Calculated properties

| crystal | system | method | remark | O 1s binding energy (referenced to the vacuum level of the adsorbate-free surface, calibrated to one measured line) [eV] | ΔEB(O 1s) relative to the substrate line [eV] |
|---|---|---|---|---|---|
| amorphous SiO2 surface at a coverage of 4.1 OH per nm² | surface O atom (bonded to Si, and to Hf of the adsorbate; accepting an H bond from O; 0.1 Å below the adsorbate-free surface's top heavy atom) beside reacted Hf(NEt2)4 (turned into C16H41HfN4 (with H from the slab, on O)), coverage 0.34 per nm² | HSE06 ΔSCF on r2SCAN+rVV10 geometries | its lab check passed, but had no case like this; one small patch, and a learned potential made the glass; the surface is metastable, as it has a lower form; other products may be lower | 536.28 | -1.89 |